formula; symmetry; method; remark; mixing energy relative to CaV2O6 and CaNb2O6 in the C2/m structure [meV per atom]
CaNbO6V; Cm; PET-MAD-S 1.6+D3(BJ) (machine-learned potential); doubtful: the cell and its end members may not have kept one structure; 10.50